DFT results

The (100) surface of Ti2GeSi (P2_1/m) (terminated by TiSi over Ge) was studied in r2SCAN, where its outer atoms move out from slab middle (Si) equals -0.04 Å and its outer atoms move out from slab middle (Ti) equals -0.17 Å.